H/Si(001)-(2×1) (fully covered apart from the reacting sites), band of the antisymmetric stretch of H bonded to Ge and Si (one mode per cell) at the reacting site after the step Cl* + H* → HCl(g) (with both atoms from the first of two neighbouring top atoms that aren't dimerised (SiH-Cl and GeH-H); each site atom also has an outer H), 2.4 nm² supercell; r²SCAN+rVV10 (remark: the product may have lower forms); harmonic vibrational wavenumber ν̃: 1487 cm^-1; harmonic frequency with H replaced by D: 1053 cm^-1
quartz (silica) (P3<sub>2</sub>21, trigonal), (O<sub>i</sub> + O<sub>i</sub>) complex, charge -2, C1 symmetry, local vibrational mode: the only one found about its light atoms, shared by the defect's O and O, in a phonon gap; HSE06 at r²SCAN's lattice (remark: its lab check passed, but had no case like this; further local modes may be missing); ω<sub>harm</sub>: 1014 cm^-1
β-Si<sub>3</sub>N<sub>4</sub>(0001) surface terminated with 6.0 NH<sub>2</sub> and 6.0 NH per nm², band of the C-H stretch of CH3 bonded to N (mixed with the symmetric C-H stretch of CH3 bonded to N; the 3rd highest in wavenumber of 3 such; 2 modes per cell) at the reacting site after the step N-H* + HfCp(NMe2)3 → N-Hf(C5H5)(NMe2)2* + HNMe2, 1.5 nm² supercell; rev-vdW-DF2 (remark: such values missed their lab check in r2SCAN+rVV10; the product may have lower forms); harmonic vibrational frequency (intensity-weighted average): 2836 cm^-1